Compound & Case & Theory & Remark & Result \\
\hline
the aqueous cleavage of the Si-N bond of Si(NH2)3-N(SiH3)2 (a cluster model of silicon nitride) by water (helped by NH4⁺) & 3 further explicit waters, etchant at 1 mol/L, associative path & LC-ωPBE-D3(BJ)/SMD//B3LYP-D4 & this method missed its lab check; probably overstates the barrier, as another protonated group would leave first; another path, with a much lower barrier, may be taken instead; ωB97M-V's Si-N barriers are far below those from measured etch rates & Gibbs free energy barrier at 25 °C (largest rise from the reactants or any preceding minimum) 76.7 kJ/mol; common logarithm of the transition-state theory (TST) rate per bond per second in 1 molar etchant at 25 °C -0.6 \\
aqueous cleavage of the Si-Ge bond of Si(OSiH3)2(GeH3)-GeH3 (a cluster model of SiGe under its native oxide) by F⁻ & 3 further explicit waters, etchant at 1 mol/L, an alternative to the lowest path found, associative path & ωB97M-V/SMD//B3LYP-D4 & this method missed its lab check; ωB97M-V's barriers for Ge and SiGe are far above those from measured etch rates & Gibbs free energy barrier at 25 °C (largest rise from the reactants or any preceding minimum) 52.8 kJ/mol \\
cleavage of the Si–Si bond in the Si cluster model SiH(SiH$_{3}$)$_{2}$-SiH$_{3}$ by aqueous F⁻ & 3 further explicit waters, etchant at 1 mol/L, an alternative to the lowest path found, direct path with no adduct & ωB97M-V/C-PCM//B3LYP-D4 & this method missed its lab check & Gibbs free energy barrier at 25 °C (largest rise from the reactants or any preceding minimum) 115.5 kJ/mol \\
aqueous cleavage of the Si-H bond of Si(SiH3)(CH3)(OH)-H (a cluster model of silicon with carbon) by water & 3 further explicit waters, in pure water, an alternative to the lowest path found, associative path & PBE0-D3(BJ)/SMD//B3LYP-D4 & this method missed its lab check & Gibbs free energy barrier at 25 °C (largest rise from the reactants or any preceding minimum) 111.9 kJ/mol \\